| compound | system | functional | d_min(H–Pt), adsorbate H to surface Pt [Å] |
|---|---|---|---|
| atomic H adsorbed on Si-terminated PtSi(011) (axes b < a < c) precovered with 5.1 CH3 per nm² | 1.58 nm² cell | rev-vdW-DF2 | 1.63 |